First-principles data

With r²SCAN+D4, we obtain for the (100) surface plane of tetragonal B5N4P (I-4) (9.0 Å film) a surface energy per unit area of 3.3 J m-2. With HSE06, we obtain for the (100) surface plane of monoclinic Ti6CN2O3 (C2/m) (19.1 Å film) (remark: doubtful: it includes the strain energy of another functional's geometry) a surface energy per unit area of 1.5 J m-2. With BLYP, we obtain for the (11-20) surface plane of hexagonal InNiNb4C2 (P-6m2) (7.8 Å film) (remark: doubtful: it includes the strain energy of another functional's geometry) a surface energy per unit area of 1.8 J m-2. With r2SCAN, we obtain for the (001) surface plane of tetragonal CoNbSi (P4/nmm) (18.5 Å film) a surface energy per unit area of 2.5 J m-2.